Computed values

r²SCAN run on Er2O2Se (space group P-3m1), (0001) surface, ending in O over Er, from the bulk band edges (remark: 4f levels left out) finished: conduction band minimum below the vacuum level = 2.18 eV
HSE run on cubic Ba₄TiAs₄ (100) (space group No. 218), top layer 4 Ba (out of Ba₄As₂), then 2 Ba, 2 As, 4 As and 3 Ti, from the bulk band edges finished: conduction band minimum below the vacuum level = 1.20 eV
r2SCAN+rVV10 run on orthorhombic La₂OSe₂ (101) (space group No. 62), top layer Se (out of LaSe), then La (out of LaSe) and Se, from the bulk band edges finished: conduction band minimum below the vacuum level = 3.83 eV
r²SCAN run on monoclinic Gd₂Ti₂O₇ (110) (space group No. 12), top layer O, then O and Gd, from the bulk band edges finished: conduction band minimum below the vacuum level = 2.70 eV
HSE run on orthorhombic Cu₂SiS₃ (010) (space group No. 36), top layer Cu₂SiS₃, then Cu₂SiS₃, from the bulk band edges finished: conduction band minimum below the vacuum level = 3.53 eV
r2SCAN+U run on Sr2NiMoO6 (space group I4/m), (001) surface, ending in NiMoO4 over Sr2O2, from the bulk band edges finished: conduction band minimum below the vacuum level = 3.80 eV
r²SCAN run on Ge2TeSe (space group R-3m), (10-14) surface, ending in Ge2TeSe over Ge2TeSe, from the bulk band edges finished: conduction band minimum below the vacuum level = 3.79 eV
HSE run on triclinic C₅H₁₆Cl₂MgO₉P₂ (1-10) (space group No. 2), top layer H (out of H₂O₃), then 2 H (out of H₃Cl), H (out of HO), C (out of CHP₂O), H (out of H₂O), C (out of CH), 2 H (out of H₂O₂), C (out of CH), H (out of 3 H), CO, 2 H (out of 3 H), H (out of CH), 2 O (out of H₂O₂), H (out of CH), HO (out of H₂O), HP₂O (out of CHP₂O), HOCl (out of H₄OCl), HO₃ (out of H₂O₃) and CCl, from the bulk band edges finished: conduction band minimum below the vacuum level = 0.81 eV